Simulation summary

| formula | space group | case | method | work function [eV] | lab value |
|---|---|---|---|---|---|
| SiC | P63/mmc | (10-10) surface, 4.9 Å film | LDA | 5.92 | SiC (4H, P63mc): work function 4.5 eV |
| hafnium telluride (HfTe2) | #164 | two-dimensional structure, 3L | r2SCAN | 4.85 | - |
| (110)-oriented ordered Zr0.5Ti0.5C surface | #123 | 4.5 Å thick layer | LDA | 3.72 | - |
| intermetallic HfRu | - | (110)-oriented slab, ~9 Å thick, outermost Hf replaced by Al | PBE+SOC | 4.36 | - |
| yttrium scandium nitride (YScN2) | #123 | (110) facet, 9.4 Å thick layer | PBEsol | 3.18 | - |
| HfSeTe | P3m1 | sheet, 1 layer | PBE+D3(BJ) | 4.71 | - |
| vanadium molybdenum nitride (VMoN2) | #164 | (10-10) facet, 9.7 Å thick layer | PBE | 4.33 | - |
| vanadium cobalt nickel silicide (VCoNiSi3) | #160 | (11-20) facet, 7.6 Å thick layer | PW91 | 4.47 | - |
| (010)-oriented LaAsTe surface | #62 | 6.2 Å thick layer | PBEsol | 3.92 | - |
| (10-10)-oriented intermetallic GaSn surface | #194 | 15.3 Å thick layer | LDA | 4.38 | - |
| titanium molybdenum silicide (TiMoSi4) | #13 | (001) facet, 8.9 Å thick layer | r2SCAN | 4.84 | - |
| hafnium tantalum niobium selenide (Hf2TaNbSe8) | - | two-dimensional structure | PBE | 4.90 | - |
| (111)-oriented intermetallic Al3Ag surface | #221 | 14.1 Å thick layer | PBE | 4.06 | - |
| (110)-oriented intermetallic LiRuGa2 surface | #225 | 10.7 Å thick layer | PBE | 4.16 | - |
| hafnium sulfide (Hf2S) | #194 | (10-10) facet, 8.8 Å thick layer | PBE | 3.94 | - |
| (10-10)-oriented intermetallic Au2CuSn3 surface | #164 | 7.4 Å thick layer | PBEsol | 4.26 | - |